At the RPBE ΔSCF on r²SCAN+rVV10 geometries level, a surface Ru atom (bonded to 2 H and 9 Ru, and to F of the adsorbate; level with the adsorbate-free surface's top heavy atom; one of 3 alike) beside reacted XeF2 (split into Xe (with no bond to the surface), F (on Ru) and HF (with H from the slab, with no bond to the surface)) on H-covered Ru(0001) (θ = 1 ML, fcc sites) (surface coverage 0.99 nm⁻²) (remark: its lab check passed, but had no case like this; other products may be lower) shows a Ru 3d5/2 core-level binding energy relative to EF (calibrated against one experimental peak) of 279.90 eV and a binding energy offset of the ruthenium 3d5/2 photoemission peak from the substrate's own peak of -0.09 eV.